DFT (PBEsol) predicts that the band of the bend of OH bonded to two Hf (the higher in wavenumber of 2 such; 4 modes per cell) on aminated monoclinic HfO2(001), with 3.8 bridging NH2 and 3.8 bridging OH per nm² (1.1 nm² cell) (remark: such values missed their lab check in r2SCAN+rVV10) has a harmonic vibrational frequency (intensity-weighted average) of 1208 1/cm. DFT (r2SCAN) gives an O atom (bonded to 3 In and 1 Zn; 3.53 Å from the defect) at interstitial H (charge -1; as a hydroxyl; nearest metals In at 2.2 Å, Zn at 2.4 Å, Zn at 2.5 Å, In at 2.5 Å and In at 2.9 Å) in amorphous InGaZnO_x (In/Ga/Zn molar ratio 5/1/6) (remark: not checked against measurements; a learned potential made the glass; metals trap two of the electrons, and in HSE06 such forms are almost never as stable as charge +1; includes a lasting rearrangement of the glass; without the cell's charged background, about 0.2 eV higher per unit of positive charge; with the core hole its sign may differ) a ΔE_B(O 1s, initial state) with respect to the pristine-film O average of 0.10 eV and an initial-state oxygen 1s core-electron binding energy minus that of the same atom without the defect of -0.05 eV.